Simulation summary

## CdCsSb (space group P6₃/mmc, no. 194)
r2SCAN+rVV10 with independent particles and HSE06's gap, where absorption reaches 1 per μm results
photon energy at α = 1 × 10⁴ cm⁻¹: 0.76 eV

## Br₄Hg₂O₅Sb₄ (space group P2₁/c, no. 14)
r2SCAN with independent particles and HSE06's gap, where absorption reaches 1 per μm results
remark: by direct transitions alone, 0.15 eV above the indirect gap
photon energy at α = 1 × 10⁴ cm⁻¹: 3.49 eV